| Compound | Symmetry | Case | Theory | Remark | Result |
|---|---|---|---|---|---|
| α-quartz SiO2 | P3221 | N on O's site next to interstitial F, charge +1, spin 1/2, about C1 symmetry, nucleus: O with 2 Si at 1.59 to 1.63 Å, 2.64 Å from the atom with the most spin | DFT-HSE06 | - | isotropic part of the ¹⁷O hyperfine tensor -4.02 MHz; ¹⁷O axial hyperfine parameter b with A∥ = a + 2b -2.51 MHz; ¹⁷O NQCC -5.29 MHz; EFG asymmetry parameter η 0.18; Voronoi atomic spin population ρ 0.012 electrons; local s-channel spin population (PAW-sphere projection) 0.001 electrons |
| monoclinic hafnium dioxide | - | H–Al complex (H_i–Al_Hf), charge +1, spin 1/2, about C1 symmetry, nucleus: O with 1 Al at 1.99 Å and 3 Hf at 2.21 to 2.61 Å, 2.47 Å from the atom with the most spin | PBEsol on HSE06 geometries | a lower, rearranged state exists | isotropic part of the ¹⁷O hyperfine tensor -14.1 MHz; ¹⁷O axial hyperfine parameter b with A∥ = a + 2b -21.3 MHz; ¹⁷O NQCC -2.15 MHz; Voronoi atomic spin population ρ 0.139 electrons |